Computed values

formula; case; functional; shortest Re-O distance (center to ligand) [Å]; longest Re-O distance (center to ligand) [Å]; smallest O-Re-O angle [degrees]; largest O-Re-O angle [degrees]
gaseous ReO2(OH)⁻; doublet, anion of: hydroxodioxorhenium; ωB97X-D3(BJ); 1.720; 1.945; 118; 125